{"compound": "Ga7P3As2Sb2", "space_group": "R3m", "method": "PBEsol", "elastic constant C44 [GPa]": 35.93, "ν (Hill average)": 0.248, "Vickers hardness (empirical model) [GPa]": 6.185, "longitudinal wave velocity of the polycrystalline aggregate [km s⁻¹]": 4.946, "shear sound speed (polycrystalline) [km s⁻¹]": 2.863, "θD from the mean sound velocity [K]": 332.1}
{"compound": "Mg3Cu2ZnSi2", "space_group": "P3m1", "method": "PET-OMat-S (machine-learned potential)", "elastic constant C44 [GPa]": 23.64, "ν (Hill average)": 0.327, "longitudinal wave velocity of the polycrystalline aggregate [km s⁻¹]": 4.845, "shear sound speed (polycrystalline) [km s⁻¹]": 2.456, "θD from the mean sound velocity [K]": 321.7}
{"compound": "chalcopyrite MgSiAs2", "method": "PBEsol", "elastic constant C44 [GPa]": 41.00, "ν (Hill average)": 0.311, "longitudinal wave velocity of the polycrystalline aggregate [km s⁻¹]": 5.241, "shear sound speed (polycrystalline) [km s⁻¹]": 2.744, "θD from the mean sound velocity [K]": 319.5}
{"compound": "YNi2Si2", "space_group": "I4/mmm", "method": "PET-OMAD-S (machine-learned potential)", "elastic constant C44 [GPa]": 83.81, "ν (Hill average)": 0.289, "longitudinal wave velocity of the polycrystalline aggregate [km s⁻¹]": 6.179, "shear sound speed (polycrystalline) [km s⁻¹]": 3.367, "θD from the mean sound velocity [K]": 457.7}
{"compound": "Sr2PBr", "space_group": "I41/amd", "method": "PET-OMAD-S (machine-learned potential)", "elastic constant C44 [GPa]": 15.25, "Γ-point frequency of the computational cell's topmost phonon branch [1/cm]": 247.2, "ν (Hill average)": 0.225, "longitudinal wave velocity of the polycrystalline aggregate [km s⁻¹]": 3.931, "shear sound speed (polycrystalline) [km s⁻¹]": 2.342, "θD from the mean sound velocity [K]": 248.1}
{"compound": "SrRhFeB2", "space_group": "I-4m2", "method": "SevenNet-l3i5 (machine-learned potential)", "elastic constant C44 [GPa]": 22.40, "ν (Hill average)": 0.301, "longitudinal wave velocity of the polycrystalline aggregate [km s⁻¹]": 4.846, "shear sound speed (polycrystalline) [km s⁻¹]": 2.583, "θD from the mean sound velocity [K]": 343.7}
{"compound": "Zr2WTa3", "space_group": "R-3m", "method": "EAM (force field)", "remark": "doubtful: it relaxed to a cell whose proportions differ from the given one's by over 8%", "elastic constant C44 [GPa]": 48.75, "ν (Hill average)": 0.336, "longitudinal wave velocity of the polycrystalline aggregate [km s⁻¹]": 4.298, "shear sound speed (polycrystalline) [km s⁻¹]": 2.138, "θD from the mean sound velocity [K]": 263.9}
{"compound": "Sc2InTe", "space_group": "R3m", "method": "MACE-MPA-0 (machine-learned potential)", "elastic constant C44 [GPa]": 42.11, "ν (Hill average)": 0.295, "longitudinal wave velocity of the polycrystalline aggregate [km s⁻¹]": 4.127, "shear sound speed (polycrystalline) [km s⁻¹]": 2.226, "θD from the mean sound velocity [K]": 251.5}
{"compound": "InGaS2", "space_group": "P3m1", "method": "PET-OMat-S+D3(BJ) (machine-learned potential)", "elastic constant C44 [GPa]": 9.49, "ν (Hill average)": 0.253}
{"compound": "Ga2AlBSb4", "space_group": "P3m1", "method": "PET-OMat-S (machine-learned potential)", "elastic constant C44 [GPa]": 26.53, "ν (Hill average)": 0.257, "Vickers hardness (empirical model) [GPa]": 4.538, "longitudinal wave velocity of the polycrystalline aggregate [km s⁻¹]": 4.249, "shear sound speed (polycrystalline) [km s⁻¹]": 2.430, "θD from the mean sound velocity [K]": 267.6}
{"compound": "LaYAuPd", "space_group": "F-43m", "method": "PBEsol", "elastic constant C44 [GPa]": 12.99, "direction-averaged Drude plasma frequency [eV]": 5.079, "(ρλ)_avg over directions [10⁻¹⁶ Ω m²]": 9.977, "ν (Hill average)": 0.417, "longitudinal wave velocity of the polycrystalline aggregate [km s⁻¹]": 3.330, "shear sound speed (polycrystalline) [km s⁻¹]": 1.257}
{"compound": "Hf2RuPd", "space_group": "Fm-3m", "method": "PBEsol", "elastic constant C44 [GPa]": 67.91, "direction-averaged Drude plasma frequency [eV]": 5.734, "(ρλ)_avg over directions [10⁻¹⁶ Ω m²]": 8.236, "ν (Hill average)": 0.402, "longitudinal wave velocity of the polycrystalline aggregate [km s⁻¹]": 4.185, "shear sound speed (polycrystalline) [km s⁻¹]": 1.692}